Computed values

Formula, Method, "d_min(W–Si), adsorbate W to surface Si [Å]", Shortest tungsten-tungsten bond from adsorbate to surface [Å], "d_min(O–Si), adsorbate O to surface Si [Å]", r(W–Cl) within the adsorbate [Å], r(W–O) within the adsorbate [Å]
WOCl on Si-terminated tetragonal WSi2(112), rev-vdW-DF2, 2.52, 3.19, 1.68, 2.30, 1.95